Computed values

low-density amorphous InGaZnO4 (5.24 g/cm³) containing one interstitial O2 molecule (at a site beside a void where it rests at charge 0 as a triplet O2 molecule, with O bonded to no metal, and O bonded to no metal, Fermi level at the conduction band minimum, against O2 gas) was studied in r2SCAN meta-GGA (remark: a learned potential made the glass; not checked against measurements, and a related check on crystals missed; without dispersion; one site in one model; includes a lasting rearrangement of the glass), where its charged-state formation energy (q = -1) equals -0.60 eV and its charged-state formation energy (q = -2) equals -0.78 eV.